Simulation summary

* L12 InPt3 in #221: TM mean density of states in a window of roughly ±0.4 eV centred on EF 0.679 states/eV per atom
* FeNaCs2Br6 in #139, neutral interstitial Na (Na_i), 30-atom host supercell: HSE (remark: not the ground state) calculated energy separation between the highest filled and lowest empty states 0.876 eV, net spin magnetization integrated over the cell 14 μ_B, maximum local spin moment 4.114 μ_B